First-principles data

Within HSE06, a Sb-on-Ca substitution in sodalite-type Ca4Al6O13 (1 of 8 replaced) (remark: doubtful: the run may have ended in a false, metastable or unconverged electronic or spin state) is found to have a calculated max. energy gap near E_F of 2.789 eV, a calculated energy of the lowest unoccupied state relative to the highest occupied state of 0.000 eV and a maximum site-projected spin moment of 0.235 Bohr magnetons.